First-principles data

amorphous SiO2 with 4.1 OH per nm², reaction [C2HN3]H* + RuO4 → [C2HN3]ORuO2(OH)* at a full inhibitor layer of 1,2,4-triazole (bound by triazole + OH* → C2H2N3* + H2O; 3.4 per nm²), 1.45 nm² cell, gas at 10 Pa / transition-state theory on HSE06-D3(BJ)//r2SCAN+rVV10 (remark: not checked against measurements; one patch of a glass that a learned potential made; the slab has a lower form; with estimated vibrations) / Arrhenius activation energy of the reaction from the adsorbed state at 250 °C 1.06 eV / common logarithm of the forward reaction rate coefficient (per second, from the adsorbed state) at 250 °C 1.4 / log10(k_rev/s⁻¹) at 250 °C -16.0 / log10 of the reactive sticking probability at 250 °C -10.2
amorphous HfO2 with 6.7 OH per nm², reaction [C2H3O2]* + Hf(MeCp)2Me2 → Me* + [C2H3O2]Hf(MeCp)2Me* (Hf(MeCp)2Me2 = dimethylbis(methylcyclopentadienyl)hafnium) at a full inhibitor layer of acetic acid (bound by AcOH + OH* → C2H3O2* + H2O; 6.7 per nm²), 1.19 nm² cell, gas at 10 Pa / transition-state theory on ωB97M-V//r2SCAN+rVV10 (remark: not checked against measurements; from a constrained structure, not a true saddle; one patch of a glass that a learned potential made; with estimated vibrations) / Arrhenius activation energy of the reaction from the adsorbed state at 250 °C 1.98 eV / common logarithm of the forward reaction rate coefficient (per second, from the adsorbed state) at 250 °C -7.8 / log10 of the site-normalised forward rate (s⁻¹) at 250 °C, reverse step neglected -13.5
amorphous Al2O3 surface bearing 7.2 OH groups per nm², reaction O-H* + WCl5 → O-WCl4* + HCl at a full inhibitor layer of acetic acid (bound by AcOH + OH* → C2H3O2* + H2O; 5.4 per nm²), less one molecule per cell,, 10 Pa gas pressure, 1.11 nm² cell / transition-state theory on r2SCAN+rVV10 (remark: not checked against measurements; from a constrained structure, not a true saddle; one patch of a glass that a learned potential made; the reference layer relaxed to a lower form; the slab has a lower form; with estimated vibrations) / Arrhenius activation energy of the reaction from the adsorbed state at 400 °C 3.09 eV / base-10 logarithm of the Arrhenius A factor for reaction from the adsorbed precursor state in s⁻¹ at 400 °C 13.8 / common logarithm of the forward reaction rate coefficient (per second, from the adsorbed state) at 400 °C -9.3 / log10 of the reactive sticking probability at 400 °C -16.5
clean Cu(111) surface, reaction toluidine → C7H8N* + H* (by C-H scission; toluidine = p-toluidine), 10 Pa gas pressure, 0.88 nm² cell / transition-state theory on rev-vdW-DF2//r2SCAN+rVV10 (remark: this method missed its lab check on sticking probabilities) / Arrhenius activation energy of the reaction from the adsorbed state at 250 °C 1.23 eV / common logarithm of the forward reaction rate coefficient (per second, from the adsorbed state) at 250 °C 1.0 / log10(k_rev/s⁻¹) at 250 °C 7.8 / log10 of the reactive sticking probability at 250 °C -8.3
hydroxylated monoclinic ZrO2(-111) with 4.5 bridging OH nm⁻², reaction O-H* + Hf(NMe2)4 → O-Hf(NMe2)3* + HNMe2 (Hf(NMe2)4 = tetrakis(dimethylamido)hafnium) at a full inhibitor layer of butanal (bound by butanal + H* → C4H9O*; 3.0 per nm²), less one molecule per cell,, 10 Pa gas pressure, 1.33 nm² cell / transition-state theory on rev-vdW-DF2//r2SCAN+rVV10 (remark: not checked against measurements; an unconfirmed saddle; with estimated vibrations) / Arrhenius activation energy of the reaction from the adsorbed state at 250 °C 0.47 eV / common logarithm of the forward reaction rate coefficient (per second, from the adsorbed state) at 250 °C 8.6 / log10(k_rev/s⁻¹) at 250 °C 10.0 / log10 of the reactive sticking probability at 250 °C -2.9
clean W(110) surface, reaction Hf(OiPr)4 → C12H27HfO4* + H* (by C-H scission; Hf(OiPr)4 = tetraisopropoxohafnium) at a full inhibitor layer of (dimethylamino)trimethylsilane (bound by SiMe3(NMe2) → SiC5H14N* + ½ H2; 2.0 per nm²), 10 Pa gas pressure, 1.48 nm² cell / transition-state theory on rev-vdW-DF2//r2SCAN+rVV10 (remark: not checked against measurements; an unconfirmed saddle; the inhibitors move aside, over an unknown barrier; with estimated vibrations) / Arrhenius activation energy of the reaction from the adsorbed state at 250 °C 1.14 eV / common logarithm of the forward reaction rate coefficient (per second, from the adsorbed state) at 250 °C -1.4 / log10(k_rev/s⁻¹) at 250 °C 6.8 / log10 of the reactive sticking probability at 250 °C -15.4
bare Ru(0001), reaction [C4H9O3P]H* + HfCp(NMe2)3 → [C4H9O3P]Hf(C5H5)(NMe2)2* + HNMe2 (HfCp(NMe2)3 = (cyclopentadienyl)tris(dimethylamido)hafnium) at a full inhibitor layer of butylphosphonic acid (bound by BuPO3H2 → PC4H10O3* + ½ H2; 5.7 per nm²), less one molecule per cell,, 1.57 nm² cell, gas at 10 Pa / transition-state theory on optB88-vdW//r2SCAN+rVV10 (remark: not checked against measurements; an unconfirmed saddle; the reference layer relaxed to a lower form; with estimated vibrations) / Arrhenius activation energy of the reaction from the adsorbed state at 250 °C 2.00 eV / common logarithm of the forward reaction rate coefficient (per second, from the adsorbed state) at 250 °C -10.9 / log10 of the reactive sticking probability at 250 °C -22.9
amorphous Si3N4 with 4.3×10¹⁴ cm⁻² NH2 and 4.3×10¹⁴ cm⁻² NH, reaction N-H* + ZrCl4 → N-ZrCl3* + HCl, 10 Pa gas pressure, 1.16 nm² cell / transition-state theory on HSE06-D3(BJ)//r2SCAN+rVV10 (remark: r2SCAN+rVV10 missed its lab check on sticking probabilities; an unconfirmed saddle; its edge-sharing tetrahedra may be unusually reactive; one patch of a glass that a learned potential made; the slab has a lower form; with estimated vibrations) / Arrhenius activation energy of the reaction from the adsorbed state at 250 °C 1.09 eV / common logarithm of the forward reaction rate coefficient (per second, from the adsorbed state) at 250 °C 2.2 / log10(k_rev/s⁻¹) at 250 °C 10.6 / log10 of the reactive sticking probability at 250 °C 0.0
bare Si0.5Ge0.5(100), with buckled dimers (p(2×2)), reaction SiH4 → SiH3* + H*, 1.22 nm² cell, gas at 10 Pa / transition-state theory on r2SCAN+rVV10 (remark: this method missed its lab check on sticking probabilities; a lower path may exist; one random arrangement of the alloy) / Arrhenius activation energy of the reaction from the adsorbed state at 250 °C 0.38 eV / base-10 logarithm of the Arrhenius A factor for reaction from the adsorbed precursor state in s⁻¹ at 250 °C 12.1 / common logarithm of the forward reaction rate coefficient (per second, from the adsorbed state) at 250 °C 8.4 / log10(k_rev/s⁻¹) at 250 °C -5.5 / log10 of the reactive sticking probability at 250 °C -3.0
bare TiN(100), reaction [C4H9O3P]H* + MoF6 → [C4H9O3P]MoF5* + HF at a full inhibitor layer of butylphosphonic acid (bound by BuPO3H2 → PC4H10O3* + ½ H2; 5.6 per nm²), less one molecule per cell,, 1.78 nm² cell, gas at 10 Pa / transition-state theory on r2SCAN+rVV10 (remark: not checked against measurements; from a constrained structure, not a true saddle; the adsorbed precursor is ionized, so this holds only at about one per cell; the top may be a constrained point on the way into the layer; with estimated vibrations) / Arrhenius activation energy of the reaction from the adsorbed state at 400 °C 0.07 eV / base-10 logarithm of the Arrhenius A factor for reaction from the adsorbed precursor state in s⁻¹ at 400 °C 12.2 / common logarithm of the forward reaction rate coefficient (per second, from the adsorbed state) at 400 °C 11.6
clean Mo(110) surface, reaction MoCl5 → MoCl4* + Cl* at a full inhibitor layer of butanoic acid (bound by nPrCOOH → C4H7O* + O* + ½ H2; 3.9 per nm²), 10 Pa gas pressure, 1.54 nm² cell / transition-state theory on r2SCAN+rVV10 (remark: not checked against measurements; from a constrained structure, not a true saddle; the adsorbed precursor is ionized, so this holds only at about one per cell; the inhibitors move aside, over an unknown barrier; the top may be a constrained point on the way into the layer; with estimated vibrations) / Arrhenius activation energy of the reaction from the adsorbed state at 400 °C 0.04 eV / base-10 logarithm of the Arrhenius A factor for reaction from the adsorbed precursor state in s⁻¹ at 400 °C 12.4 / common logarithm of the forward reaction rate coefficient (per second, from the adsorbed state) at 400 °C 12.0 / log10 of the site-normalised forward rate (s⁻¹) at 400 °C, reverse step neglected 4.1
clean (110)-oriented NiAl surface, reaction H2 → H* + H*, 10 Pa gas pressure, 0.92 nm² cell / transition-state theory on r2SCAN+rVV10 (remark: this method missed its lab check on barriers) / Arrhenius activation energy of the reaction from the adsorbed state at 250 °C 0.02 eV / base-10 logarithm of the Arrhenius A factor for reaction from the adsorbed precursor state in s⁻¹ at 250 °C 12.9 / common logarithm of the forward reaction rate coefficient (per second, from the adsorbed state) at 250 °C 12.8 / log10(k_rev/s⁻¹) at 250 °C 5.6 / log10 of the reactive sticking probability at 250 °C -1.6